First-principles data

compound, functional, remark, thermochemical onset at 0 K [eV]
"dissociative electron ionisation of an isolated MoCl2Br molecule giving neutral MoClBr, Cl⁺ and 2 outgoing electrons", ωB97M-V//ωB97X-D3(BJ), not checked against measurements, 16.89
the gas-phase dissociative electron attachment e⁻ + SnMe4 → SnMe3 + CH3⁻, r²SCAN-D4//ωB97X-D3(BJ), not checked against measurements, 2.83